suspended 6-cation-layer-thick TiO2 membrane cut parallel to the (101) plane of anatase (I41/amd), (2×1) slab cell, clean, 1 Ca-for-Ti substitution and 1 V_O per 39 Å² surface unit cell, dopants at the slab centre
functional: LDA on r2SCAN+rVV10 geometries
remark: not checked against measurements
solution energy (taking up rock-salt CaO and giving off rutile TiO2): 1.446 eV per Ca
size of the change in the vacuum-level discontinuity caused by doping: 0.04 eV

reaction SiH3N(C(CH3)(NCH(CH3)2))(CH(CH3)2)* → iPr-amd* + SiH3* on Ni/Si-terminated NiSi(010) (axes b < a < c), iPr-amd: N,N'-diisopropylacetamidinate
functional: harmonic transition-state theory on optB88-vdW//rev-vdW-DF2
remark: the same calculation in rev-vdW-DF2 missed its lab check on barriers; the surface itself rearranges; the barrier may be too low, as DFT didn't follow the whole path
base-10 logarithm of the reactive sticking coefficient at 300 °C: 0.0

perovskite BaTiO3:Nd,Al (4 Nd_Ba + 4 Al_Ti per 8 f.u.), SQS (one configuration), zero-stress relaxation, space group Cc
functional: DFT-PBEsol
remark: not checked against measurements
minimum Γ-point optical phonon wavenumber (40-atom cell, without LO/TO splitting): 60 cm-1
highest optical phonon frequency at q = 0 (40-atom cell, no non-analytical correction): 795 cm-1

the reaction CH3CH(CH3)OH* → CH3C(CH3)OH* + H* on Ru(0001) precovered with 4.9 C2H5 per nm², 1.02 nm² cell
functional: r2SCAN+rVV10//rev-vdW-DF2
remark: the same calculation in rev-vdW-DF2 missed its lab check on clean surfaces' barriers; the layer has a lower arrangement that the search missed; the search may have missed a lower arrangement of the layer
activation barrier relative to the adsorbed reactant: 1.49 eV
E_TS − E(gas-phase reactant): 0.70 eV
difference in gas-referenced transition-state energy between the covered and clean surfaces (covered − clean): 1.03 eV

amorphous In-Ga-Zn-O (In:Ga:Zn = 5:1:6), O atom (bonded to 1 In and 3 Zn; 3.33 Å from the defect) at an O vacancy with one H 2.7 Å away (charge -1; as H on metal; the missing O was bonded to 1 In and 3 Zn; the metals nearest to the vacant site are Zn at 1.6 Å, Zn at 1.8 Å, In at 2.0 Å, Zn at 2.2 Å and Zn at 3.1 Å)
functional: HSE06 on r2SCAN geometries
remark: such values missed their lab check; a learned potential made the glass; it may ionize in a larger cell; metals trap two of the electrons, and in HSE06 such forms are almost never as stable as charge +1
electric quadrupole coupling constant C_Q of the O-17 nucleus: -2.97 MHz

β-Si3N4(0001) (NH2: 6.0 nm⁻², NH: 6.0 nm⁻²), band of the bend of NH bonded to two Si (one mode per cell) at the reacting site after the step N-HfCl3* + N2H4 → N-HfCl2(NHNH2)* + HCl (earlier: HfCl4 binds at N-H and loses Cl as HCl), cell area 1.5 nm²
functional: rev-vdW-DF2
remark: not checked against measurements; the product may have lower forms
infrared intensity per cell for polarization perpendicular to the surface: 3.8 km/mol

amorphous In-Ga-Zn-O (In:Ga:Zn = 1:1:4), Zn atom (bonded to 3 O and 1 H; to 4 O without the defect; 1.81 Å from the defect) at an O vacancy holding one H (charge +1; as H on metal; the missing O was bonded to 1 Ga and 2 Zn; nearest metals Ga at 1.8 Å, Zn at 2.1 Å, Zn at 2.8 Å, Zn at 3.2 Å and Zn at 3.3 Å)
functional: LAK on r2SCAN geometries
remark: such values missed their lab check; a learned potential made the glass
nuclear quadrupole coupling constant C_Q of ⁶⁷Zn: 18.7 MHz

otherwise H-covered Si(110), reaction SiHCl3(g) → SiHCl2* + Cl* (dissociative adsorption) at two top atoms that face each other across a trough (bare Si and bare Si), 1.25 nm² cell
functional: transition-state theory on RPBE//r2SCAN+rVV10
remark: r2SCAN+rVV10 missed its lab check on barriers
log rate (base 10, s⁻¹ per free site) with the gas at 1 Torr as the initial state, at 400 °C: -4.0
log rate (base 10, s⁻¹ per free site) with the gas at 1 Torr as the initial state, at 600 °C: -2.7
log rate (base 10, s⁻¹ per free site) with the gas at 1 Torr as the initial state, at 800 °C: -1.8
log rate (base 10, s⁻¹ per free site) with the gas at 1 Torr as the initial state, at 1000 °C: -1.2

H2 on Si-terminated Mo3Si(110) with 14.8 preadsorbed Si atoms per nm², surface cell area 1.35 nm²
functional: optB88-vdW//rev-vdW-DF2
remark: the same calculation in rev-vdW-DF2 missed its lab check on clean surfaces; the layer has a lower arrangement that the search missed; it binds differently on the clean surface
adsorption energy difference from the bare surface (positive if weaker): 0.23 eV

reaction of adsorbed NH3 with adsorbed O to give adsorbed NH2 and adsorbed OH on Ir(111) pre-covered with 9.7 O atoms per nm², surface cell area 1.03 nm²
functional: harmonic transition-state theory on optB88-vdW//rev-vdW-DF2
remark: the same calculation in rev-vdW-DF2 missed its lab check on clean surfaces' barriers; the layer rearranges into a higher form than its reference, and a lower one may exist; the search may have missed a lower arrangement of the layer
200 °C forward rate constant per site at unit coverages, log10(k/s⁻¹): 7.1
300 °C forward rate constant per site at unit coverages, log10(k/s⁻¹): 8.2
400 °C forward rate constant per site at unit coverages, log10(k/s⁻¹): 8.9
log10 of the reverse rate constant in s⁻¹ at 300 °C, per site at unit coverages: 12.9

initial complex formed between WO(OH)F3 and H2O in the gas phase before protolytic cleavage to WO(OH)2F2 and HF, total electron spin 0
functional: ωB97M-V//ωB97X-D3(BJ)
remark: not checked against measurements
relative enthalpy at 298 K (vs. separated reactants): -74.8 kJ mol⁻¹

one Co atom coadsorbed with 0.25 monolayer of I on Cu(111)
functional: DFT-PBEsol
remark: the same calculation in r2SCAN+rVV10 missed its lab check on metal adatoms; the added element's arrangement is assumed
E_ad, free-atom reference (negative for exothermic adsorption): -4.274 eV

4H-SiC (space group P63mc), Al on C's site, on the quasi-cubic site of C, net spin 1 μB at charge +4 and 2 μB at charge +3
functional: DFT-r2SCAN
remark: it has rearranged away from the named sites; the spin is unsure; a lower electronic state was found; one vibration describes it poorly; one charge would lose its carrier to a band; such barriers missed their lab check, and real ones can be far lower
classical barrier to hole trapping by the defect in charge state +3, from configuration-coordinate curves: 0.55 eV

N substituting for the Ge atom at a dangling-bond site (three Ge back bonds) near the GeO2/Ge(001) interface, 1.5 Å from interface 2 on the Ge side
functional: DFT-HSE06
remark: one site in one model; one charge is only metastable; this method missed its lab check
defect level (0/-1) above E_V of germanium: 0.75 eV
defect level (-1/-2) above E_V of germanium: 0.87 eV

bare (0001) surface of hexagonal La2O3, band of the rock of CH3 bonded to N (mixed with the N-C stretch of CH3 bonded to N; the highest in wavenumber of 4 such; one mode per cell) at the reacting site after the step SiMe3(NMe2) → SiMe3* + NMe2*, cell area 1.2 nm²
functional: rev-vdW-DF2
remark: not checked against measurements; the product may have lower forms
infrared intensity per cell for polarization perpendicular to the surface: 7.7 km/mol

monoclinic zirconium(IV) oxide, Ge-on-Zr substitution complexed with a Nb-on-Zr substitution, charge -2, spin 1/2, about C1 symmetry, nucleus: O with 1 Nb at 2.02 Å and 2 Zr at 2.11 to 2.16 Å, 2.02 Å from the atom with the most spin
functional: DFT-HSE06
isotropic ¹⁷O hyperfine constant A_iso: 3.39 MHz
A_dip(¹⁷O) (A∥ = A_iso + 2A_dip): -3.98 MHz
spin-up minus spin-down electron count in the atom's Voronoi cell: 0.032 electrons
atomic p spin population ρ_p (PAW sphere): 0.004 electrons